| Compound | Space group | Theory | Calculated band gap [eV] |
|---|---|---|---|
| NaRbK₂OI₂ | I4mm | hybrid DFT (HSE06) | 2.48 |